tetragonal Ta₂VMo₃ (P4/mmm) by PBEsol → phonon-limited resistivity at 300 K 5.3 μΩ cm
trigonal Pb₂CdS₂Se (P-3m1) by HSE06 → mean electron effective mass 0.26 m_e
tetragonal GaAl₆As₇ (I-4m2) by r2SCAN (remark: doubtful) → mean electron effective mass 0.33 m_e
tetragonal PbCdSe₂ (P-4m2) by vdW-DF-C09 → volume 33.6 Å³/atom
monoclinic CdMg₂SO₂ (Cm) by r2SCAN → volume 15.8 Å³/atom
tetragonal Hf₂RhCu₃ (P4mm) by vdW-DF3-opt1 → volume 14.9 Å³/atom
tetragonal TiMoCu (P4/nmm) by PET-OMat-S (machine-learned potential) → formation energy -0.17 eV/atom
monoclinic KNaYScTe₄ (P2/m) by PBEsol → formation energy -1.26 eV/atom
CsBeCl3 (C2/m) by PET-OMat-S (machine-learned potential) → bulk modulus 9 GPa
L12 PtNi₃ (Pm-3m), +2% biaxial strain in the (110) plane by MGGAC → density of states within about 0.2 eV of the Fermi level 1.153 states/eV per atom, mean Fermi velocity 2.825 10⁵ m/s, spin polarisation near the Fermi level -73.75 %, largest spin moment on one atom 0.904 μB
HgZn2CdTe4 (Pm) by PBEsol → lowest optical phonon at the zone centre (negative if imaginary) 25.16 cm⁻¹
NiCu3Ag2 (P-3m1), -1% uniaxial strain along [0001] by r2SCAN → density of states within about 0.2 eV of the Fermi level 0.446 states/eV per atom, energy relative to the unstrained cell 0.598 meV/atom, uniaxial stress, positive in tension -1.736 GPa